Crystal  Symmetry  Case  Theory  Remark  Average outward displacement of the defect's nearest neighbors [angstrom]  Greatest distance moved by any host atom [angstrom]
Y2RhZn  P4/mmm  neutral Y-on-Zn antisite, 32-atom cell  GGA-PBE  -  0.129  0.133
half-Heusler TaRuSb  -  neutral antimony vacancy defect, 24-atom cell  GGA-PBEsol  -  -0.005  0.022
Sc₄AlN₅  C2/m  neutral aluminum antisite on the scandium site (site 1 of 2), 30-atom cell  GGA-PBE  -  -0.072  0.117
Be4TeSe3  P-43m  neutral Se vacancy, 32-atom cell  r²SCAN  -  -0.089  0.111
matlockite (PbFCl)  -  neutral fluorine vacancy defect, 24-atom cell  GGA-PBE  -  -0.020  0.176
HfZrO₄  I4₁/a  neutral zirconium antisite on the hafnium site, 24-atom cell  GGA-PBEsol  -  0.005  0.015
Cs2AgAlCl6  Fm-3m  neutral Ag-on-Al antisite, 40-atom cell  GGA-PBEsol  -  0.226  0.226
NiAs-type SnCu  -  neutral tin vacancy defect, 32-atom cell  r²SCAN  -  0.057  0.095
Al₄AsP₃  P-43m  neutral aluminum vacancy defect, 32-atom cell  GGA-PBE  -  -0.053  0.234
Al₄Se₃S  P3m1  neutral aluminum vacancy defect (site 2 of 4), 32-atom cell  r2SCAN+D3(BJ)  -  -0.654  1.249
sulvanite-type Cu3TaSe4  P-43m  neutral Se vacancy, 32-atom cell  r²SCAN  -  -0.241  0.371
GeSi₃O₈  C2  neutral oxygen vacancy defect (site 1 of 4), 24-atom cell  r²SCAN  -  -0.294  0.770
SrCaTi2O6  I-42m  neutral Ti-on-Sr antisite, 40-atom cell  GGA-PBEsol  -  -0.094  0.441
LiMnAs  P4/nmm  neutral arsenic antisite on the manganese site, 24-atom cell  GGA-PBEsol  -  0.210  0.213
ZrW₂  Fd-3m  neutral tungsten vacancy defect, 24-atom cell  GGA-PBEsol  -  -0.076  0.077
Y2GeSiO7  Cm  neutral Y vacancy, 33-atom cell  GGA-PBEsol  -  0.430  0.898
NaSb₂  Fd-3m  neutral sodium antisite on the antimony site, 48-atom cell  r²SCAN  doubtful: the cell's symmetry or starting geometry may have kept it from a lower structure  -0.004  0.135
BaSnO₃  Cmmm  neutral oxygen vacancy defect (site 2 of 2), under -1.2% of biaxial strain in the (110) plane, 30-atom cell  GGA-PBE  -  -0.084  0.164
bridgmanite (MgSiO₃)  -  neutral silicon antisite on the magnesium site, 40-atom cell  GGA-PBEsol  -  0.079  0.171
cubic perovskite SrCrO3  Pm-3m  neutral Sr vacancy, 40-atom cell  GGA-PBE  -  0.011  0.086
SnPt₃S₄Se₄  P2/m  neutral sulfur antisite on the platinum site (site 3 of 3), 24-atom cell  rVV10  -  0.095  0.101
TaW₂MoSe₈  Pmm2  neutral selenium vacancy defect (site 3 of 4), 24-atom cell  r2SCAN+rVV10  -  -0.133  0.171
In2PAs  R3m  neutral As-on-In antisite (next to 4 As), 32-atom cell  GGA-PBEsol  -  -0.020  0.025
Cd₂SSe  P3m1  neutral selenium vacancy defect, 36-atom cell  GGA-PBE  -  -0.265  0.662